F-43m 3C-SiC with N impurities filling 6.25% of the Si sites (N_N = 3.0×10²¹ cm⁻³), periodic doping, neutral charge state, lattice vectors held at pristine r2SCAN values, 3m symmetry at the dopant, SOC off by LAK on r2SCAN geometries (remark: not checked against measurements; one dopant per cell can't show mixed charge states) → ratio of free-carrier concentration in the host bands to dopant concentration 0.00
bare Si(100), with buckled dimers (p(2×2)), reaction GaMe3 → GaMe2* + Me* (dissociative adsorption), 1.18 nm² supercell by r2SCAN+rVV10 → ZPE(adsorbed pre-reaction complex) − ZPE(separated reactants) 0.01 eV, zero-point correction to the reaction energy (from the separated reactants to the product) 0.08 eV
an isolated pair of neutral Cs and Hg atoms, lowest electronic state found, spin-unrestricted by scalar-relativistic ωB97M-V (remark: unlike r2SCAN's) → net number of unpaired electrons at 0.7 Å 5
CHCHCHCHCH adsorbed on Rh(111) precovered with 4.0 CO per nm², 1.01 nm² cell by rev-vdW-DF2 → net atoms-in-molecules (AIM) charge of the adsorbate -0.22 e, ΔWF on adsorption -0.84 eV, highest unscaled harmonic adsorbate frequency ω_max 3066 cm^-1
gaseous α-terpinene⁺, doublet, cation of: 1-isopropyl-4-methyl-1,3-cyclohexadiene by ωB97X-D3(BJ) → lowest net charge of one CH3 group from Hirshfeld population analysis 0.07 e, highest q_Hirshfeld among the CH3 groups 0.16 e, minimum Hirshfeld atomic charge among C atoms with no attached H 0.10 e, max. Hirshfeld charge per C atom bearing no H 0.11 e, lowest net charge of one CH group from Hirshfeld population analysis 0.04 e, highest q_Hirshfeld among the CH groups 0.10 e
an isolated pair of neutral Ar and Cs atoms, lowest electronic state found, relative to the separate atoms by scalar-relativistic ωB97M-V (remark: not checked against measurements) → interaction potential at an internuclear distance of 0.25 Å 10146.5 eV, interaction potential at an internuclear distance of 0.3 Å 6654.9 eV, interaction potential at an internuclear distance of 0.35 Å 4489.5 eV, interaction potential at an internuclear distance of 0.4 Å 3158.1 eV, interaction potential at an internuclear distance of 0.45 Å 2304.8 eV, interaction potential at an internuclear distance of 0.5 Å 1732.3 eV
Hf-doped layered hexagonal AlN with charge-compensating cation vacancies (Hf on 6.25%, vacancies on 2.08% of cation sites), layers held flat, no applied stress, one SQS realization with cell contents Al44Hf3N48 by r2SCAN+rVV10 → average Bader charge of Al 2.52 e, average Bader charge of Hf 2.35 e, average Bader charge of N -2.46 e
Li2PtSb (F-43m, No. 216), structure optimized with r2SCAN by r2SCAN with spin–orbit coupling → ballistic conductance per unit area across the (001) plane 0.587 ×10¹⁵ S/m², ballistic conductance per unit area across the (110) plane 0.605 ×10¹⁵ S/m², ballistic conductance per unit area across the (111) plane 0.633 ×10¹⁵ S/m²
ordered Hf0.5Zr0.5O2 (Pc, No. 7), substitutional Pt on the Hf site (Pt_Hf), net spin moment: 1 μB for charge -1, 0 μB for charge -2, metastable defect configuration for charge -1 by HSE (remark: the host also self-traps holes; such values missed their lab check) → 0 K emission peak width (FWHM) for capture of a VBM hole by the -2 charge state 0.47 eV
Al-terminated γ-TiAl(110) with one Ti atom replaced by Ge at a depth of 1.3 Å, orientation given in four-atom-cell notation by rev-vdW-DF2 → height of Ge relative to the top atomic plane of the clean surface -0.97 Å, Δr(Ge) relative to the lattice site 0.35 Å, minimum Ge–Ti interatomic distance 2.69 Å, minimum Ge–Al interatomic distance 2.73 Å, QTAIM charge of Ge -1.29 e, maximum host-atom displacement Δr_max 0.16 Å
bare TiN(100) substrate compared with an amorphous Si3N4 substrate exposing 4.3 NH2 and 4.3 NH sites per nm², initial uptake of bis(cyclopentadienyl)ruthenium after the inhibitor aniline (100 Pa; a layer with a one-molecule gap in each cell wherever it stays), partial pressure of the precursor: 10 Pa by transition-state theory on r2SCAN+rVV10 (no better than guessing on published processes) (remark: this method missed its lab check on sticking probabilities; first steps on ideal surfaces, not a film's selectivity; one patch of a glass that a learned potential made; the slab has a lower form; this approach missed its lab check on selectivity; uptake on TiN(100) is rough) → lg of the uptake rate on TiN(100) relative to that on Si3N4, at 250 °C 19.1, lg of the uptake rate on TiN(100) relative to that on Si3N4, at 350 °C 16.2
initially bare cubic TaN(100) with 1.3 N per nm² removed and 3 F put in place of each, 0.77 nm² surface cell by r2SCAN+rVV10 (remark: from a provisional projection; r2SCAN+rVV10's magnetism here may be an artefact; the starting surface has a lower form) → mean ICOHP per F-Ta bond, added F with 1 Ta neighbors -6.62 eV, ICOBI-derived mean bond order of F–Ta bonds formed by added F having 1 Ta in the first coordination shell 0.74
step-and-terrace 4H-SiC(000-1) surface, H-covered, with a step height of one bilayer, reaction H(g) + H* → H2(g) (abstraction by a radical) at a surface Si atom at a step's edge, 2.62 nm² surface cell by HSE06-D3(BJ)//r2SCAN+rVV10 (remark: not checked against measurements) → energy of the separated products relative to the separated reactants -0.61 eV
alpha-quartz SiO2, interstitial Cu atom (Cu_i), charge +2, spin 1/2, about C1 symmetry, nucleus: O with 2 Si at 1.63 to 1.67 Å, 2.4 Å from the atom with the most spin by PBEsol on HSE06 geometries → isotropic part of the ¹⁷O hyperfine tensor -14.0 MHz, anisotropic part b of the ¹⁷O hyperfine interaction (A∥ = a_iso + 2b) -4.74 MHz, Voronoi spin population of the atom 0.026 electrons
fluorinated rutile TiO2(110) surface (5.2 terminal F/nm², 5.2 bridging F/nm²), surface Ti atom (bonded to 4 O and 2 F; 1.9 Å below the surface's top heavy atom; one of 6 alike) by PBEsol ΔSCF on r2SCAN+rVV10 geometries (remark: its lab check passed, but had no case like this; one of several forms of this termination; the surface is metastable, as it has a lower form; its calibration, in a metal, may not carry over; less sure, as electrons probably drifted into a level that the hole pulls down; functionals disagree widely; less sure for a transition metal in a compound) → vacuum-referenced Ti 2p3/2 core-level binding energy calibrated against one experimental peak 465.12 eV
InGaZnO4 (amorphous), In atom (bonded to 6 O; 3.55 Å from the defect) at an O vacancy (charge 0; the missing O was bonded to 3 In and 1 Ga; nearest metals In at 1.8 Å, In at 2.0 Å, In at 2.2 Å, Ga at 2.4 Å and Ga at 3.3 Å) by r²SCAN (remark: such values missed their lab check, which had only other elements; a learned potential made the glass) → ¹¹⁵In quadrupole coupling C_Q (eQV_zz/h) 219 MHz, quadrupolar asymmetry parameter ηQ 0.62
gaseous AlCl2(NEt2)⁻, doublet, anion of: dichloro(diethylamido)aluminium by ωB97X-D3(BJ) → central atom–ligand distance d(Al–Cl) 2.213 Å, distance between the aluminum and nitrogen atoms 1.832 Å, Cl–Al–Cl interatomic angle 109 degrees, θ_Cl-Al-N 107 degrees
F atom loss from gas-phase CF3O⁻ to give COF2⁻, parent molecule: trifluoromethoxy radical by ωB97M-V//ωB97X-D3(BJ) (remark: not checked against measurements) → ΔE_diss(0 K) 5.52 eV
silver cluster (n = 3) on a bare GaN(10-10) substrate, adsorption only, no surface reaction by rev-vdW-DF2 (remark: the same calculation in r2SCAN+rVV10 missed its lab check) → energy of the heaped or upright form less the flat-lying form 0.53 eV
ZrN (Fm-3m, No. 225), H bound to the N vacancy, H coordinated by 6 Zr by r²SCAN → minimum H-Zr distance 2.31 Å, off-center displacement of H from the vacancy at the nearest ideal N site 0.00 Å
gaseous Ta(allyl)Cl4, name: (allyl)tetrachlorotantalum by B2GP-PLYP-D3(BJ)//ωB97X-D3(BJ) (remark: not checked against measurements) → ionization energy without geometry relaxation 9.34 eV, adiabatic ionisation potential (AIP) for forming the rearranged cation 8.35 eV, electron affinity at the fixed neutral geometry 1.95 eV, adiabatic electron affinity 2.36 eV, vertical photodetachment energy of the anion 2.73 eV
CaPt5 (P6/mmm, No. 191), structure optimized with r2SCAN by HSE06 + Boltzmann transport with a constant mean free path (remark: the same calculation in r2SCAN missed its lab check; the mean Hall coefficient's sign depends on the scattering that is assumed) → 295 K ordinary Hall coeff. (low field, B along a, − for electrons, + for holes) -2.50 ×10⁻¹⁰ m³/C, low-field ordinary Hall coefficient RH at 295 K for B ∥ c -0.685 ×10⁻¹⁰ m³/C, direction-averaged ordinary low-field Hall coefficient RH at 295 K (negative for electrons) -1.89 ×10⁻¹⁰ m³/C
B substituting for Si at the (101) twin boundary in MnP-type NiSi, 0.99 solute atoms per nm² by r²SCAN (remark: a lower structure may exist) → shortest B–Ni interatomic distance 2.07 Å, shortest B–Si interatomic distance 2.54 Å, Bader charge of the B solute -0.19 e, dilation normal to the GB plane relative to the clean GB -0.05 Å
amorphous Al2O3 with 7.2×10¹⁴ OH/cm², reaction O-H* + GeCl4 → O-GeCl3* + HCl, 1.11 nm² supercell by ωB97M-V//r2SCAN+rVV10 (remark: r2SCAN+rVV10 missed its lab check on barriers; one patch of a glass that a learned potential made; the slab has a lower form) → saddle-point energy relative to the isolated reactants -0.62 eV